Relaxed structures from a DFT study of Si on Al's site at the As core of the 90° Shockley partial in AlAs (F-43m)

They can include metastable forms and reference structures, such as a clean host or a free molecule. Learned potentials proposed many of the starting structures, and made any amorphous part.

The defect in the dipole's cell (Al287As288Si, charge -1), relaxed in r2SCAN:
576
Lattice="19.6482 -19.728 0.0167 22.0094 19.728 -0.0284 0 0 16.0645" pbc="T T T"
As 20.439 -16.858 0.03
Al 22.737 -16.029 0.027
As 15.679 -13.565 0.028
As 22.631 -13.569 0.016
Al 18.004 -12.739 0.024
As 10.995 -10.29 0.038
As 17.976 -10.274 0.015
Al 20.299 -9.453 0.009
Al 13.325 -9.438 0.013
As 20.336 -6.989 0.004
Al 29.5 -6.26 0.003
Al 15.716 -6.151 0.004
Al 8.613 -6.132 0.027
As 8.52 -3.675 0.029
As 36.213 -3.714 0.049
Al 3.812 -2.866 0.026
As 38.173 -0.418 0.015
Al 1.099 0.413 0.042
Al 7.937 0.399 0.048
As 35.465 2.82 0.025
Al 37.781 3.698 0.012
Al 16.692 3.763 -0.007
As 30.659 6.101 0.032
As 16.756 6.206 -0.001
As 23.64 6.172 -0.008
Al 33.001 6.939 0.029
Al 19.05 7.014 -0.007
Al 25.972 6.982 -0.003
As 26.002 9.448 0.001
As 19.063 9.467 0
Al 14.453 10.236 0.016
Al 21.364 10.292 -0.003
Al 28.33 10.273 0.014
As 28.301 12.74 0.003
As 21.316 12.752 0.002
Al 16.683 13.556 0.015
Al 23.626 13.569 -0.002
As 23.508 16.028 -0.004
Al 18.838 16.856 0.008
Al 31.797 -2.999 0.122
As 3.438 -0.419 0.092
Al 35.801 0.35 0.097
Al 30.652 3.611 0.067
As 14.414 12.68 0.053
Al 13.979 0.617 0.25
As 32.197 -0.676 0.413
Al 11.656 0.606 1.364
As 12.26 -3.582 1.864
As 28.8 -0.483 1.941
Al 24.384 0.42 1.916
As 10.975 2.932 1.924
As 16.989 -16.84 2.034
Al 19.3 -16.016 2.037
As 19.178 -13.559 2.029
As 26.07 -13.528 1.993
Al 14.477 -12.78 2.038
Al 21.489 -12.739 2.023
As 14.476 -10.293 2.027
As 21.449 -10.28 2.015
As 28.34 -10.278 1.99
Al 16.811 -9.454 2.025
Al 23.756 -9.453 2.01
Al 30.656 -9.516 1.999
Al 9.832 -9.412 2.043
As 30.644 -7.086 1.997
As 16.854 -6.983 2.025
As 23.779 -6.997 2.004
As 9.843 -6.916 2.032
Al 19.191 -6.162 2.014
Al 26.088 -6.191 1.995
Al 12.192 -6.066 1.96
As 5.032 -3.673 2.04
As 19.329 -3.698 2.014
As 26.177 -3.732 1.987
Al 21.67 -2.86 1.994
Al 28.484 -2.939 1.981
Al 14.702 -2.818 1.986
As 22.026 -0.409 1.976
Al 17.547 0.411 2.025
Al 39.319 0.437 1.992
As 4.233 2.868 2.014
As 17.772 2.873 2
As 24.701 2.873 1.978
Al 34.208 3.499 2.042
Al 20.073 3.71 1.998
Al 27.074 3.666 1.981
Al 6.497 3.753 1.971
Al 13.24 3.797 1.968
As 34.164 6.026 2.036
As 27.147 6.141 1.999
As 13.3 6.233 1.999
As 20.179 6.171 2
Al 29.495 6.949 2.041
Al 8.72 7.01 1.956
Al 15.605 6.998 2.006
Al 22.49 7.003 2
As 15.61 9.442 2.018
As 29.518 9.439 2.022
As 22.521 9.466 2.005
Al 17.902 10.273 2.006
Al 24.84 10.29 2.007
As 17.856 12.728 2.006
As 24.809 12.755 2.008
Al 20.146 13.564 2.01
Al 27.132 13.591 2.012
As 20.025 16.025 2.005
Al 22.317 16.851 2.003
As 21.989 19.306 2.018
Al 32.924 -6.245 2.09
Al 7.359 -2.796 2.07
Al 35.087 -2.821 2.065
As 15.273 -0.424 2.061
Al 4.652 0.421 2.07
As 31.776 2.731 2.109
As 32.867 -3.811 2.163
As 34.653 -0.388 2.167
As 7.03 -0.346 2.189
Al 31.11 0.325 2.282
As 11.798 -0.391 3.678
Al 11.203 -2.763 3.933
Al 27.691 0.404 3.891
As 20.45 -16.849 4.048
Al 22.753 -16.025 4.042
As 15.688 -13.575 4.043
As 22.636 -13.568 4.03
Al 18.013 -12.742 4.037
Al 24.935 -12.743 4.018
As 10.995 -10.292 4.044
As 17.981 -10.28 4.029
As 24.888 -10.292 4.014
Al 20.303 -9.456 4.023
Al 27.192 -9.494 4.001
Al 13.316 -9.41 4.023
As 27.185 -7.056 4.002
As 20.339 -6.995 4.017
As 13.337 -6.918 4.001
Al 29.5 -6.332 4.001
Al 22.655 -6.163 4.01
Al 15.695 -6.126 4.03
Al 8.685 -6.013 4.042
As 29.491 -3.917 3.975
As 15.8 -3.658 4.036
As 22.778 -3.704 4.003
As 36.272 -3.743 4.013
As 8.716 -3.496 4.048
Al 3.795 -2.874 4.039
Al 18.183 -2.851 4.017
Al 25.097 -2.881 3.992
As 3.454 -0.421 4.034
As 25.386 -0.426 3.973
Al 1.136 0.426 4.026
Al 14.095 0.391 4.036
Al 20.917 0.424 4.013
Si 35.978 0.365 3.955
As 28.217 2.831 4.015
As 14.329 2.864 3.961
As 21.212 2.879 4.001
As 7.571 3.011 4.005
Al 16.625 3.692 3.999
Al 23.544 3.71 3.988
Al 37.847 3.693 4.026
Al 9.872 3.783 3.953
As 9.864 6.229 3.958
As 16.724 6.152 4.01
As 23.651 6.176 4.001
Al 32.998 6.939 4.024
Al 12.161 7.02 4.002
Al 19.025 6.983 4.006
Al 25.983 6.998 4.002
As 19.05 9.442 4.009
As 12.154 9.456 4.006
As 26.024 9.472 4.01
Al 14.463 10.232 4.028
Al 21.353 10.276 4.012
Al 28.356 10.315 4.021
As 21.311 12.736 4.013
As 28.361 12.804 4.015
Al 16.715 13.53 4.019
Al 23.619 13.559 4.014
As 23.498 16.018 4.01
Al 18.877 16.851 4.022
As 18.576 -0.409 4.072
As 38.277 -0.38 4.068
As 35.541 2.771 4.052
Al 30.638 3.592 4.099
As 30.655 6.086 4.068
As 14.442 12.67 4.054
Al 31.714 -3.04 4.183
Al 8.052 0.611 4.28
As 31.235 -0.62 4.677
Al 10.373 0.601 5.388
As 28.925 -0.612 5.741
As 34.933 -0.441 5.923
As 10.986 2.934 5.939
As 19.18 -13.555 6.05
As 26.07 -13.525 6.041
Al 14.521 -12.729 6.047
Al 21.493 -12.738 6.041
As 14.494 -10.258 6.029
As 21.45 -10.279 6.033
As 28.344 -10.274 6.01
Al 23.757 -9.454 6.02
Al 30.654 -9.494 6.031
Al 9.832 -9.412 6.047
Al 16.827 -9.442 6.035
As 30.649 -7.056 6.031
As 16.866 -6.98 6.025
As 23.777 -7 6.018
As 9.842 -6.918 6.046
Al 19.2 -6.16 6.024
Al 26.089 -6.208 6.011
Al 12.189 -6.065 6.028
As 26.167 -3.756 6.003
As 5.009 -3.703 6.039
As 19.333 -3.702 6.016
As 12.249 -3.577 6.028
Al 28.481 -3.025 5.97
Al 21.669 -2.864 6.011
Al 35.159 -2.938 6.017
Al 7.324 -2.812 6.041
As 22.021 -0.415 6.017
Al 24.335 0.442 5.988
As 4.224 2.874 6.042
As 17.747 2.869 6.012
As 24.681 2.891 6.005
Al 13.273 3.727 5.978
Al 20.062 3.7 6.005
Al 27.039 3.705 5.994
Al 6.497 3.754 6.039
As 34.213 6.135 6.028
As 13.295 6.18 5.995
As 20.172 6.164 6.014
As 27.134 6.17 6.018
Al 8.723 7.008 5.978
Al 15.595 6.981 6.018
Al 22.486 6.993 6.01
Al 29.482 6.973 6.048
As 15.608 9.43 6.033
As 22.516 9.456 6.018
As 29.513 9.456 6.033
Al 17.905 10.254 6.019
Al 24.836 10.276 6.019
As 17.87 12.707 6.019
As 24.799 12.739 6.02
Al 20.158 13.556 6.025
Al 27.12 13.569 6.018
As 20.047 16.02 6.024
Al 22.34 16.853 6.027
As 22.079 19.317 6.035
As 16.997 -16.834 6.081
Al 19.311 -16.012 6.065
Al 32.951 -6.275 6.08
As 32.924 -3.831 6.134
Al 14.662 -2.795 6.063
As 6.757 -0.413 6.113
Al 4.485 0.412 6.082
Al 17.378 0.421 6.066
Al 39.412 0.455 6.068
As 31.965 2.825 6.131
Al 34.309 3.662 6.068
As 14.993 -0.348 6.184
Al 32.645 0.447 6.361
As 10.225 -0.409 7.686
Al 27.931 0.417 7.85
Al 10.838 -2.789 7.943
As 25.544 -0.414 7.926
As 22.642 -13.559 8.05
Al 24.931 -12.699 8.035
As 17.982 -10.266 8.048
As 24.902 -10.249 8.03
Al 27.214 -9.455 8.018
Al 13.326 -9.432 8.041
Al 20.305 -9.447 8.041
As 13.366 -6.958 8.015
As 20.34 -6.985 8.036
As 27.232 -7.001 8.02
Al 22.66 -6.158 8.027
Al 29.543 -6.215 8.032
Al 15.715 -6.149 8.035
As 29.611 -3.75 8.015
As 36.281 -3.782 8.029
As 15.848 -3.692 8.028
As 22.789 -3.694 8.019
Al 18.206 -2.867 8.028
Al 25.113 -2.861 8
As 18.577 -0.424 8.021
As 38.298 -0.431 8.043
Al 20.893 0.429 8.006
Al 36 0.408 7.953
As 7.634 2.875 8.02
As 21.196 2.883 8.019
As 28.249 2.858 7.976
As 14.409 3.014 8.012
Al 23.528 3.717 8.012
Al 9.889 3.765 7.954
Al 16.691 3.762 8.023
As 9.859 6.209 7.98
As 16.756 6.205 8.028
As 23.636 6.177 8.024
Al 12.165 6.983 8.003
Al 19.051 7.013 8.025
Al 25.968 6.988 8.029
Al 32.998 6.956 8.038
As 12.158 9.423 8.009
As 19.063 9.466 8.033
As 26 9.453 8.033
Al 14.458 10.224 8.043
Al 21.366 10.287 8.03
Al 28.329 10.276 8.042
As 21.322 12.746 8.035
As 28.299 12.742 8.034
Al 16.719 13.496 8.027
Al 23.632 13.565 8.034
As 23.518 16.024 8.037
Al 18.892 16.83 8.039
As 20.453 -16.851 8.076
Al 22.749 -16.021 8.066
As 15.689 -13.548 8.064
Al 18.016 -12.729 8.059
As 10.993 -10.278 8.059
Al 8.612 -6.13 8.058
As 8.519 -3.673 8.061
Al 3.821 -2.868 8.064
As 3.471 -0.419 8.136
Al 1.147 0.422 8.102
Al 7.935 0.399 8.082
As 35.498 2.836 8.075
Al 30.649 3.626 8.092
Al 37.818 3.721 8.058
As 30.658 6.11 8.054
As 14.43 12.67 8.078
Al 31.931 -3.018 8.201
Al 13.979 0.615 8.282
As 32.508 -0.608 8.667
Al 11.656 0.604 9.395
As 34.765 -0.608 9.813
As 12.259 -3.58 9.897
As 28.82 -0.473 9.905
Al 24.373 0.429 9.947
As 26.07 -13.527 10.027
As 21.454 -10.276 10.047
As 28.338 -10.28 10.022
Al 30.654 -9.527 10.029
Al 23.761 -9.448 10.041
As 30.641 -7.095 10.027
As 23.787 -6.991 10.033
Al 19.192 -6.158 10.045
Al 26.098 -6.184 10.024
Al 12.192 -6.064 9.992
As 19.327 -3.695 10.045
As 26.191 -3.722 10.007
Al 21.666 -2.857 10.023
Al 28.501 -2.935 10.009
Al 14.701 -2.817 10.02
As 22.02 -0.406 10.007
As 10.975 2.93 9.955
As 17.771 2.875 10.033
As 24.698 2.88 10.008
Al 20.072 3.714 10.033
Al 27.069 3.675 10.013
Al 6.499 3.753 10.006
Al 13.24 3.794 10
As 27.146 6.147 10.03
As 34.153 6.079 10.046
As 13.3 6.23 10.03
As 20.177 6.175 10.037
Al 8.72 7.008 9.988
Al 15.606 6.992 10.037
Al 22.489 7.004 10.036
As 15.612 9.436 10.049
As 22.52 9.467 10.042
Al 17.904 10.266 10.045
Al 24.84 10.289 10.044
As 24.809 12.753 10.047
Al 20.152 13.551 10.046
Al 27.132 13.589 10.048
Al 22.324 16.849 10.044
As 16.989 -16.84 10.084
Al 19.301 -16.012 10.08
As 19.18 -13.555 10.065
Al 14.48 -12.761 10.071
Al 21.492 -12.735 10.056
As 14.476 -10.278 10.057
Al 9.832 -9.408 10.072
Al 16.813 -9.447 10.057
As 16.854 -6.978 10.056
As 9.843 -6.913 10.063
Al 32.932 -6.31 10.128
As 5.033 -3.675 10.08
Al 35.145 -3.039 10.054
Al 7.361 -2.798 10.107
As 15.272 -0.422 10.095
Al 4.66 0.421 10.12
Al 17.545 0.413 10.06
Al 39.336 0.435 10.068
As 31.765 2.78 10.145
As 4.237 2.867 10.053
Al 34.198 3.58 10.069
Al 29.492 6.959 10.068
As 29.517 9.446 10.05
As 17.859 12.721 10.053
As 20.036 16.009 10.052
As 22.004 19.305 10.055
As 32.889 -3.877 10.24
As 7.037 -0.348 10.228
Al 31.067 0.398 10.375
As 11.797 -0.391 11.711
Al 27.713 0.399 11.896
As 24.883 -10.295 12.046
Al 27.187 -9.499 12.034
As 27.178 -7.061 12.032
As 20.34 -6.995 12.047
As 13.337 -6.913 12.033
Al 29.495 -6.346 12.034
Al 22.655 -6.162 12.038
As 29.481 -3.93 11.999
As 22.779 -3.703 12.027
Al 25.098 -2.878 12.012
Al 11.204 -2.763 11.967
As 25.401 -0.423 11.985
As 38.116 -0.423 12.002
Al 20.921 0.425 12.049
Al 35.735 0.407 12.006
As 28.215 2.83 12.039
As 14.329 2.865 11.994
As 21.213 2.88 12.035
As 7.573 3.008 12.039
Al 16.625 3.692 12.033
Al 23.545 3.71 12.025
Al 37.792 3.698 12.05
Al 9.873 3.78 11.986
As 9.862 6.225 11.99
As 16.723 6.153 12.045
As 23.653 6.176 12.036
Al 12.159 7.013 12.033
Al 19.023 6.987 12.045
Al 25.986 6.996 12.04
As 12.15 9.447 12.037
As 26.026 9.47 12.046
As 28.362 12.802 12.05
Al 18.861 16.85 12.048
As 20.448 -16.854 12.086
Al 22.749 -16.027 12.079
As 15.679 -13.567 12.073
As 22.633 -13.57 12.064
Al 18.006 -12.741 12.069
Al 24.931 -12.746 12.051
As 10.994 -10.28 12.075
As 17.98 -10.279 12.06
Al 20.302 -9.456 12.054
Al 13.317 -9.403 12.058
Al 15.697 -6.123 12.063
Al 8.688 -6.017 12.077
As 36.255 -3.751 12.106
As 15.802 -3.656 12.069
As 8.717 -3.499 12.084
Al 3.79 -2.875 12.078
Al 18.184 -2.85 12.051
As 3.442 -0.423 12.076
As 18.579 -0.407 12.106
Al 1.117 0.418 12.078
Al 14.094 0.391 12.07
As 35.454 2.855 12.057
Al 30.623 3.626 12.147
As 30.648 6.11 12.097
Al 32.993 6.955 12.062
As 19.046 9.447 12.054
Al 14.462 10.21 12.064
Al 21.351 10.276 12.051
Al 28.358 10.314 12.056
As 14.44 12.642 12.1
As 21.307 12.736 12.058
Al 16.706 13.521 12.07
Al 23.615 13.559 12.052
As 23.493 16.017 12.055
Al 31.697 -3.053 12.233
Al 8.054 0.609 12.319
As 31.179 -0.631 12.65
Al 10.375 0.6 13.424
As 28.9 -0.638 13.759
As 28.335 -10.286 14.043
As 23.765 -7.009 14.048
Al 26.076 -6.219 14.042
As 26.141 -3.766 14.026
As 19.337 -3.702 14.047
Al 28.456 -3.055 14.001
Al 21.676 -2.865 14.042
As 22.039 -0.417 14.047
As 34.771 -0.442 14.048
Al 24.361 0.433 14.02
Al 39.254 0.415 14.048
As 10.987 2.934 13.973
As 17.748 2.869 14.046
As 24.686 2.884 14.038
Al 13.273 3.728 14.012
Al 20.064 3.699 14.039
Al 27.045 3.691 14.035
As 13.295 6.18 14.029
As 20.173 6.163 14.048
Al 8.719 7 14.009
Al 22.487 6.992 14.045
As 21.976 19.317 14.05
As 16.954 -16.853 14.09
Al 19.275 -16.03 14.088
As 19.165 -13.569 14.08
As 26.065 -13.531 14.073
Al 14.51 -12.729 14.081
Al 21.479 -12.749 14.072
As 14.491 -10.257 14.062
As 21.44 -10.288 14.064
Al 23.747 -9.463 14.052
Al 30.645 -9.51 14.062
Al 9.835 -9.417 14.088
Al 16.825 -9.442 14.067
As 30.628 -7.078 14.065
As 16.867 -6.98 14.057
As 9.844 -6.921 14.082
Al 32.926 -6.294 14.113
Al 19.201 -6.161 14.055
Al 12.19 -6.066 14.063
As 5.009 -3.705 14.073
As 12.25 -3.577 14.061
Al 35.074 -2.899 14.096
Al 7.323 -2.814 14.075
Al 14.664 -2.794 14.097
As 6.754 -0.415 14.148
Al 4.48 0.409 14.117
Al 17.379 0.421 14.1
As 31.929 2.838 14.149
As 4.224 2.87 14.074
Al 6.496 3.749 14.071
Al 34.264 3.678 14.095
As 34.198 6.149 14.069
As 27.14 6.159 14.053
Al 15.595 6.98 14.055
Al 29.484 6.974 14.092
As 15.605 9.428 14.074
As 22.517 9.455 14.054
As 29.514 9.456 14.07
Al 17.896 10.269 14.063
Al 24.837 10.275 14.053
As 17.851 12.726 14.08
As 24.799 12.737 14.055
Al 20.141 13.567 14.062
Al 27.12 13.567 14.052
As 20.016 16.028 14.065
Al 22.309 16.86 14.059
As 32.873 -3.869 14.175
As 14.994 -0.348 14.217
Al 32.463 0.425 14.406
As 10.227 -0.41 15.721
Al 27.974 0.39 15.913
As 13.367 -6.962 16.05
As 29.524 -3.826 16.045
Al 25.114 -2.867 16.037
Al 10.839 -2.79 15.976
As 25.567 -0.423 15.963
Al 20.904 0.424 16.036
As 28.255 2.841 16.016
As 21.2 2.878 16.05
As 14.409 3.015 16.046
Al 23.533 3.711 16.046
Al 9.89 3.765 15.987
As 9.859 6.209 16.013
Al 12.164 6.986 16.037
As 12.155 9.424 16.043
Al 24.92 -12.712 16.067
As 24.885 -10.266 16.063
Al 27.195 -9.479 16.051
As 27.195 -7.035 16.053
Al 22.656 -6.162 16.06
As 15.851 -3.694 16.06
As 22.788 -3.698 16.052
Al 18.211 -2.869 16.06
As 18.584 -0.426 16.052
As 7.635 2.875 16.052
